| crystal | symmetry | system | functional | remark | result |
|---|---|---|---|---|---|
| B33 PtHf | - | neutral platinum vacancy defect, 24 atoms/cell | DFT-r2SCAN | - | density of electronic states g(E) within roughly 0.4 eV on either side of the Fermi level 0.530 states/eV per atom |
| rock-salt silver(I) fluoride | - | - | DFT-r2SCAN | - | density of electronic states g(E) within roughly 0.4 eV on either side of the Fermi level 0.614 states/eV per atom |
| trigonal Zr6CN | P-31c, #163 | neutral nitrogen vacancy defect, 32 atoms/cell | WC | - | density of electronic states g(E) within roughly 0.4 eV on either side of the Fermi level 0.949 states/eV per atom |
| cubic Ni7SiAl8 | Fd-3m, #227 | pair in the far arrangement | HSE03 | - | density of electronic states g(E) within roughly 0.4 eV on either side of the Fermi level 0.250 states/eV per atom |
| orthorhombic Zn6Ni5Mn | Immm, #71 | - | DFT-r2SCAN | - | density of electronic states g(E) within roughly 0.4 eV on either side of the Fermi level 0.381 states/eV per atom; spin polarisation near the Fermi level -12.76 %; shear modulus (VRH average) 60.03 GPa; polycrystalline Young's modulus (Hill) 159.2 GPa; largest atomic spin magnetic moment 3.760 Bohr magnetons; Poisson's ratio (Hill) 0.326 |
| orthorhombic Al3Cu2CoZrSc2 | Amm2, #38 | neutral scandium vacancy defect, 36 atoms/cell | r2SCAN+rVV10 | - | density of electronic states g(E) within roughly 0.4 eV on either side of the Fermi level 0.779 states/eV per atom |
| trigonal NiPtSr6 | P-31c, #163 | - | r2SCAN+rVV10 | - | density of electronic states g(E) within roughly 0.4 eV on either side of the Fermi level 0.629 states/eV per atom |
| orthorhombic zirconium ditelluride | Cmc21, #36 | - | HLE17 | doubtful | density of electronic states g(E) within roughly 0.4 eV on either side of the Fermi level 0.278 states/eV per atom |